First-principles data

When a platinum atom occupying a silver lattice site in MgAg2In (No. 225) (1 of 16 replaced) is calculated with OFR2 (remark: doubtful), the density of states within about 0.4 eV of the Fermi level is 0.234 states/eV per atom. When As substituting for P in LaPt2SnP (Cmme) (1 in 6) is calculated with mBEEF (remark: doubtful: the average over energy may be far from the value at the Fermi level itself, and can even change the other way), the density of states within about 0.4 eV of the Fermi level is 0.458 states/eV per atom. We ran r²SCAN on a lithium atom occupying an aluminum lattice site in Co2AlSi2 (No. 164) (x_Li = 16.7%) and found that its density of states within about 0.4 eV of the Fermi level is 0.404 states/eV per atom. We ran PBEsol on an iron atom occupying a niobium lattice site in Nb2AlC MAX phase (1 of 16 replaced) and found that its density of states within about 0.4 eV of the Fermi level is 0.417 states/eV per atom, its spin polarisation near the Fermi level is -1.35 %, its net spin moment of the cell is 1.503 μB and its largest spin moment on one atom is 1.414 μB. We ran r²SCAN on a nickel atom occupying a rhodium lattice site (next to 5 Rh and 7 Ru) in Ru5Rh7 (No. 10) (1 of 14 replaced) and found that its density of states within about 0.4 eV of the Fermi level is 1.043 states/eV per atom. When a tungsten atom occupying a scandium lattice site (3-fold site) in Sc4GaN3 (No. 194) (x_W = 3.12%) is calculated with r²SCAN, the density of states within about 0.4 eV of the Fermi level is 0.204 states/eV per atom. When a neutral hydrogen interstitial defect in Au3InSnBi (No. 146) (24-site supercell) is calculated with r²SCAN, the density of states within about 0.4 eV of the Fermi level is 0.380 states/eV per atom. When a lead atom occupying a gallium lattice site in TaZn2Ga4 (No. 139) (1 of 16 replaced) is calculated with WC, the density of states within about 0.4 eV of the Fermi level is 0.380 states/eV per atom. When Fr3RbAg4 (No. 47) is calculated with r²SCAN, the density of states within about 0.4 eV of the Fermi level is 0.074 states/eV per atom. When a germanium atom occupying an aluminum lattice site in L12 trinickel aluminide (x_Ge = 25%) is calculated with SCAN+rVV10, the density of states within about 0.4 eV of the Fermi level is 0.589 states/eV per atom, the spin polarisation near the Fermi level is -44.27 %, the net spin moment of the cell is 3.21 μB and the largest spin moment on one atom is 0.298 μB. We ran HSE06 on a neutral nickel vacancy in LaScNiP2 (No. 186) (30-site supercell) (remark: doubtful: the average over energy may be far from the value at the Fermi level itself, and can even change the other way) and found that its density of states within about 0.4 eV of the Fermi level is 0.119 states/eV per atom. When Si4CGe3 (No. 25) is calculated with GFN1-xTB (tight binding), the density of states within about 0.4 eV of the Fermi level is 0.089 states/eV per atom. We ran TPSS on Pd2AuSi4 (No. 166) and found that its density of states within about 0.4 eV of the Fermi level is 0.318 states/eV per atom. When a lutetium atom occupying a bismuth lattice site in bismuth oxytelluride (Bi2O2Te) (No. 139) (1 of 10 replaced) is calculated with PBEsol, the density of states within about 0.4 eV of the Fermi level is 0.050 states/eV per atom. We ran LDA on Al substituting for Ti in δ′-Ti2N (I41/amd) (12.5% Al) and found that its density of states within about 0.4 eV of the Fermi level is 0.507 states/eV per atom. When Ca2Mg3Y (No. 123) is calculated with PBEsol, the density of states within about 0.4 eV of the Fermi level is 0.938 states/eV per atom.